At the r²SCAN+rVV10 level, Br3 Cl3 Zr2 (No. 189) shows a theoretical density of 3.80 g/cm^3, an E_hull (compound itself excluded from the hull) of 6 meV atom⁻¹ and a cohesive energy (E_coh) of 4.39 eV per atom.
At the r²SCAN level, K2SrSn4 (Cmcm) shows a theoretical density of 3.58 g/cm^3 and a cohesive energy (E_coh) of 2.68 eV per atom.
According to r²SCAN+rVV10, Rb2S (rubidium sulfide) (No. 141) has a theoretical density of 2.09 g/cm^3 and a cohesive energy (E_coh) of 2.64 eV per atom. Experimentally, Rb2S (C1, Fm-3m) has a density of 2.912 g/cm³. Experimentally, Rb2S (Fm-3m) has a cohesive energy of 192 kcal/mol, or 2.78 eV per atom (298 K).
According to r²SCAN+rVV10, Ga2CrSbTe3 (R3m) has a theoretical density of 5.84 g/cm^3 and a cohesive energy (E_coh) of 3.21 eV per atom.
According to GGA-PBE, AgO (silver(II) oxide) (No. 123) has a theoretical density of 7.65 g/cm^3, an E_hull (compound itself excluded from the hull) of 279 meV atom⁻¹, a cohesive energy (E_coh) of 2.64 eV per atom and a density of states at the Fermi level of 0.76 per eV per atom. In the lab, AgO (P21/c) shows a density of 7.5 g/cm³ (298 K).
According to r²SCAN+rVV10, Br4 I8 Sc2 Sn3 (No. 3) has a theoretical density of 4.51 g/cm^3, an E_hull (compound itself excluded from the hull) of 50 meV atom⁻¹ and a cohesive energy (E_coh) of 3.20 eV per atom.
According to r²SCAN+rVV10, K1 Na3 O2 (No. 166) has a theoretical density of 2.44 g/cm^3 and a cohesive energy (E_coh) of 2.95 eV per atom.
According to GGA-PBE, W4Al (I4/m) (no spin) has a theoretical density of 15.94 g/cm^3, a cohesive energy (E_coh) of 7.40 eV per atom and a density of states at the Fermi level of 0.50 per eV per atom.
At the r²SCAN+U level, Co1 Cs1 F4 (No. 63) shows a theoretical density of 3.68 g/cm^3 and an E_hull (compound itself excluded from the hull) of 64 meV atom⁻¹.
At the optB86b-vdW level, MgCO3 (magnesium carbonate) (No. 155) shows a theoretical density of 2.86 g/cm^3. Measurements on MgCO3 (R-3c) find a density of 2.96 g/cm³ (298 K).
According to r²SCAN+rVV10, Ba4 Cd1 P4 Zn1 (No. 8) has a theoretical density of 4.74 g/cm^3 and a cohesive energy (E_coh) of 3.69 eV per atom.
At the GGA-PBEsol level, orthorhombic dicalcium silicide (No. 62) shows a theoretical density of 2.25 g/cm^3. Measurements on Ca2Si (Pnma) find a density of 2.17 g/cm³ (PbCl2 type).
At the r²SCAN+rVV10 level, Br1 Cl1 Cs2 F4 Os1 (No. 42) shows a theoretical density of 5.22 g/cm^3, an E_hull (compound itself excluded from the hull) of 20 meV atom⁻¹ and a cohesive energy (E_coh) of 3.98 eV per atom.
At the r²SCAN level, Bi1 Ni9 (No. 139) shows a theoretical density of 9.54 g/cm^3, an E_hull (compound itself excluded from the hull) of 29 meV atom⁻¹, a cohesive energy (E_coh) of 4.39 eV per atom and a density of states at the Fermi level of 1.17 per eV per atom.
According to r²SCAN, Ba1 K1 Mn4 P4 (No. 123) has a theoretical density of 4.10 g/cm^3, a cohesive energy (E_coh) of 3.79 eV per atom and a density of states at the Fermi level of 0.285 per eV per atom.
According to r²SCAN+rVV10, Cl2 Pt4 Se3 (No. 164) has a theoretical density of 9.93 g/cm^3, an E_hull (compound itself excluded from the hull) of 37 meV atom⁻¹, a cohesive energy (E_coh) of 4.34 eV per atom and a density of states at the Fermi level of 0.13 per eV per atom.